Computed values

## Al₇N₈Sc (Cm, #8), In incorporated on the Sc sublattice (In_Sc), chemically ordered alloy
r2SCAN results
remark: this charge state isn't settled
In–N nearest-neighbour bond length for charge +1: 2.06 Å
indium displacement from the lattice site in the +1 charge state: 0.04 Å

## Al₇GaN₈ (Cm, #8), In incorporated on the Ga sublattice (In_Ga), chemically ordered alloy
r2SCAN results
In–N nearest-neighbour bond length for charge 0: 2.08 Å
indium displacement from the lattice site in the 0 charge state: 0.01 Å

## Al₇BN₈ (Cm, #8), In incorporated on the Al sublattice (In_Al), alloy with ordered site occupancy, 4b crystallographic site with 4 adjacent nitrogen atoms, 1.90 Å away on average
r2SCAN results
In–N nearest-neighbour bond length for charge -2: 2.13 Å
indium displacement from the lattice site in the -2 charge state: 0.22 Å